At the ωB97X-D3(BJ) level, the gas-phase oxidative addition Mo(EtCp)2 + HI → MoH(EtCp)2I shows a charge on the molybdenum centre in the product by Hirshfeld partitioning of 0.39 e.